First-principles data

| Crystal | Symmetry | System | Theory | Remark | Result |
|---|---|---|---|---|---|
| cubic Cd<sub>3</sub>Y | Fm-3m | pressurized to 4 GPa | GGA-PBEsol | - | lowest optical-branch frequency at the BZ center (negative for an imaginary mode) 112.7 1/cm |
| trigonal C<sub>5</sub>Si<sub>4</sub>Sn | P3m1 | ε<sub>biax</sub> = -0.75% in the (0001) plane | SevenNet-l3i5 (machine-learned potential) | - | strain-induced change in total energy 1.978 meV/atom; average of the two in-plane principal stresses (tension taken as positive) -3.674 GPa |
| trigonal CHfN<sub>5</sub>Zr<sub>5</sub> | P3m1 | +3% uniaxial strain parallel to [1-100] | GGA-PBE | - | N(E) within ~0.4 eV of E<sub>F</sub> 0.298 states/eV per atom |
| orthorhombic CTiW | Pna2<sub>1</sub> | ε<sub>biax</sub> = -0.75% in the (001) plane | MACE-MPA-0 (machine-learned potential) | - | volume per atom 12.6 Å3/atom |
| trigonal BaGaGeH | P3m1 | under biaxial strain of +4.5% in the (11-20) plane, other dimensions fixed | r²SCAN | without LO-TO splitting | highest-frequency Γ mode without LO–TO splitting 1110 1/cm |
| Zn2NiO3 | P-3m1 | -2% biaxial strain in the (0001) plane | PET-OMat-S (machine-learned potential) | - | volume per atom 9.7 Å3/atom |
| tetragonal Ba<sub>2</sub>NbO<sub>6</sub>Ru | P4/mmm | - | r²SCAN | - | lattice parameter a 4.074 angstrom; cell parameter along the c axis 8.073 angstrom; theoretical density 6.998 g/cm³; avg. NN distance r<sub>NN</sub> 2.160 angstrom; minimum first-shell distance around O 1.958 angstrom; distance from O to its farthest first-shell neighbor 2.078 angstrom |
| hexagonal Fe<sub>6</sub>Ge<sub>6</sub>Zr | P6/mmm | - | SCAN | - | calculated band gap 0.00 eV |
| orthorhombic Co<sub>4</sub>Pd | Cmcm | +3% uniaxial strain parallel to [100] | GGA-PBE | - | volume per atom 12.0 Å3/atom |
| trigonal Al<sub>7</sub>InN<sub>8</sub> | P3m1 | - | GGA-PBE | - | average electron effective mass 0.46 m_0 |
| CoClI | - | sheet | GGA-PBE | doubtful | E<sub>vac</sub> − E<sub>F</sub> 5.68 eV |
| BiSbSeTe<sub>2</sub> | - | 2D form, in-plane ε<sub>xx</sub> = ε<sub>yy</sub> = +2% | rVV10 | doubtful | electron affinity 5.02 eV |